Calculated properties

Co2TaSi2 [I4/mmm]; DFT-HSE06; elastic constant C33 430.0 GPa; elastic constant C44 122.2 GPa; ν (Hill average) 0.266; longitudinal wave speed cL in a polycrystal 6.638 km s⁻¹; isotropic aggregate VS 3.751 km s⁻¹; ΘD (elastic) 537.8 K
Zn6TiMg2 [P6/mmm]; DFT-PBEsol; elastic constant C33 129.1 GPa; elastic constant C44 33.30 GPa; ν (Hill average) 0.277; longitudinal wave speed cL in a polycrystal 4.911 km s⁻¹; isotropic aggregate VS 2.729 km s⁻¹; ΘD (elastic) 363.0 K